* cubic BN, Ti substitutional on B (Ti_B), M_tot = 1 μ_B at q = 0, M_tot = 2 μ_B at q = -1: DFT (r2SCAN) (remark: such barriers missed their lab check, and real ones can be far lower) classical capture barrier from the configuration-coordinate curves (electron capture at charge 0) 0.04 eV, Marcus capture barrier (electron capture at charge 0) 0.04 eV
* rutile (TiO2), Au substitutional on Ti (Au_Ti), M_tot = 0 μ_B at q = +1, M_tot = 1 μ_B at q = 0: DD-r2SCAN (remark: one charge is never the lowest (negative U); depends on the cell's size; a lower state was found; from an extrapolated curve; such barriers missed their lab check, and real ones can be far lower) classical capture barrier from the configuration-coordinate curves (electron capture at charge +1) 0.13 eV
* wurtzite AlN, vacancy-Sc pair (V_Al–Sc_Al), M_tot = 3 μ_B at q = 0, M_tot = 2 μ_B at q = -1: hybrid DFT (HSE06) (remark: the spin is unsure; such barriers missed their lab check, and real ones can be far lower) classical capture barrier from the configuration-coordinate curves (hole capture at charge -1) 1.01 eV, Marcus capture barrier (hole capture at charge -1) 0.47 eV
* monoclinic HfO2 [P21/c], N-N pair (N_O–N_O), at O sites with 4 Hf neighbors (average 2.20 Å) and 4 Hf neighbors (average 2.20 Å), spin moment 0 μB in the 0 charge state and 1 μB in the -1 charge state, with the 0 charge state in a metastable structure: hybrid DFT (HSE06) (remark: one charge is never the lowest (negative U); a lower electronic state was found; the carrier changes its orbital on the way; from an extrapolated curve; such barriers missed their lab check, and real ones can be far lower) classical capture barrier from the configuration-coordinate curves (electron capture at charge 0) 0.01 eV
* 4H-SiC [P63mc], vacancy-Ge pair (V_C–Ge_Si), Si_h–C_k site pair, total magnetization 1 μ_B (q = -1) and 0 μ_B (q = -2): HISS (remark: such barriers missed their lab check, and real ones can be far lower) classical capture barrier from the configuration-coordinate curves (electron capture at charge -1) 0.02 eV, Marcus capture barrier (electron capture at charge -1) 0.01 eV, Marcus capture barrier (hole capture at charge -2) 1.87 eV
* wurtzite GaN, vacancy-Ge pair (V_Ga–Ge_Ga), M_tot = 1 μ_B at q = -1, M_tot = 0 μ_B at q = -2: hybrid DFT (HSE06) (remark: such barriers missed their lab check, and real ones can be far lower) classical capture barrier from the configuration-coordinate curves (electron capture at charge -1) 0.15 eV, Marcus capture barrier (electron capture at charge -1) 0.21 eV, Marcus capture barrier (hole capture at charge -2) 0.67 eV
* beta-Ga2O3 [C2/m], H-Ca pair (H_i–Ca_Ga), Ga site, CN = 6 (O), d_avg = 2.00 Å, M = 1 μB (q = +1), 0 μB (q = 0): DFT (r2SCAN) (remark: one charge would lose its carrier to a band; the host also self-traps holes; from an extrapolated curve; such barriers missed their lab check, and real ones can be far lower) classical capture barrier from the configuration-coordinate curves (hole capture at charge 0) 0.14 eV, Marcus capture barrier (hole capture at charge 0) 0.14 eV
* wurtzite ZnO, H-Sn pair (H_i–Sn_Zn), M_tot = 1 μ_B at q = +2, M_tot = 0 μ_B at q = +1: DD-r2SCAN (remark: one charge is never the lowest (negative U); the pair isn't bound at some charges; from an extrapolated curve; such barriers missed their lab check, and real ones can be far lower) classical capture barrier from the configuration-coordinate curves (electron capture at charge +2) 0.41 eV
* tetragonal SrTiO3, Re substitutional on Ti (Re_Ti), M_tot = 2 μ_B at q = +1, M_tot = 3 μ_B at q = 0: HISS (remark: depends on the cell's size; may include a distortion of the host itself; such barriers missed their lab check, and real ones can be far lower) classical capture barrier from the configuration-coordinate curves (electron capture at charge +1) 0.01 eV, Marcus capture barrier (electron capture at charge +1) 0.01 eV, Marcus capture barrier (hole capture at charge 0) 0.78 eV
* diamond cubic Si, Sb-C pair (Sb_Si–C_Si), M_tot = 1 μ_B at q = 0, M_tot = 0 μ_B at q = -1: HISS (remark: such barriers missed their lab check, and real ones can be far lower) classical capture barrier from the configuration-coordinate curves (electron capture at charge 0) 0.03 eV, Marcus capture barrier (electron capture at charge 0) 0.03 eV, Marcus capture barrier (hole capture at charge -1) 1.76 eV
* HfZrO4 [Pc], Zn substitutional on Hf (Zn_Hf), M_tot = 0 μ_B at q = 0, M_tot = 1 μ_B at q = -1: DFT (r2SCAN) (remark: one charge is never the lowest (negative U); one vibration describes it poorly; the host also self-traps holes; from an extrapolated curve; such barriers missed their lab check, and real ones can be far lower) classical capture barrier from the configuration-coordinate curves (hole capture at charge -1) 0.44 eV
* cubic In2O3, Se substitutional on O (Se_O), N↑ − N↓ equivalent to 1 μB at q = +3 and 0 μB at q = +2, higher-lying local minimum at q = +2: HISS (remark: it has rearranged away from the named sites; one charge is never the lowest (negative U); such barriers missed their lab check, and real ones can be far lower) classical capture barrier from the configuration-coordinate curves (electron capture at charge +3) 0.06 eV, Marcus capture barrier (electron capture at charge +3) 0.11 eV
* zinc-blende GaAs, H-N pair (H_i–N_As), M_tot = 0 μ_B at q = +1, M_tot = 1 μ_B at q = 0: DFT (r2SCAN) (remark: such barriers missed their lab check, and real ones can be far lower) classical capture barrier from the configuration-coordinate curves (electron capture at charge +1) 0.01 eV, Marcus capture barrier (electron capture at charge +1) 0.01 eV, Marcus capture barrier (hole capture at charge 0) 0.08 eV
* monoclinic ZrO2 [P21/c], interstitial C (C_i), N↑ − N↓ equivalent to 1 μB at q = -3 and 0 μB at q = -4, higher-lying local minimum at q = -3: hybrid DFT (HSE06) (remark: one charge is never the lowest (negative U); the same atoms are lower as another defect; the host also self-traps holes; from an extrapolated curve; such barriers missed their lab check, and real ones can be far lower) classical capture barrier from the configuration-coordinate curves (hole capture at charge -4) 2.05 eV
* α-Al2O3 [R-3c], Si on Al's site next to interstitial H, net spin 1 μB at charge +1 and 0 μB at charge 0, in a metastable form at charge +1: DD-r2SCAN (remark: one charge is never the lowest (negative U); such barriers missed their lab check, and real ones can be far lower) classical capture barrier from the configuration-coordinate curves (electron capture at charge +1) 0.64 eV, Marcus capture barrier (electron capture at charge +1) 0.46 eV, classical capture barrier from the configuration-coordinate curves (hole capture at charge 0) 1.56 eV, Marcus capture barrier (hole capture at charge 0) 0.54 eV
* sinoite (Si2N2O), O-on-N antisite (O_N), M_tot = 0 μ_B at q = +1, M_tot = 1 μ_B at q = 0: DD-r2SCAN (remark: one charge is never the lowest (negative U); one vibration describes it poorly; such barriers missed their lab check, and real ones can be far lower) classical capture barrier from the configuration-coordinate curves (hole capture at charge 0) 1.76 eV